GGA-PBEsol run on KCd2F5 (space group Immm), (100) surface, 3.5 Å film finished: conduction band minimum below the vacuum level = 3.31 eV
r²SCAN run on (11-20) NaLuSe2 surface (space group R-3m, no. 166), 6.0 Å thin film finished: conduction band minimum below the vacuum level = 2.84 eV
mBEEF run on WMo2S6 (space group Cm, no. 8), free-standing 2D crystal, 2-layer-thick film (remark: doubtful) finished: conduction band minimum below the vacuum level = 4.66 eV
r²SCAN run on InSnBr3 (space group R-3), (0001) surface, 14.2 Å film finished: conduction band minimum below the vacuum level = 2.69 eV
LDA run on (110) Pb2SeTe surface (space group I41/amd, no. 141), 8.9 Å thin film finished: conduction band minimum below the vacuum level = 4.08 eV
HSE run on (001) RbCu2I3 surface (space group Pnma, no. 62), 16.6 Å thin film finished: conduction band minimum below the vacuum level = 2.50 eV
HSE run on Y2OS2 (space group P21/c), (001) surface, 13.4 Å film finished: conduction band minimum below the vacuum level = 3.14 eV
N12 run on Zn5S2SeTe2 (space group R3m), (11-20) surface, 6.0 Å film finished: conduction band minimum below the vacuum level = 3.22 eV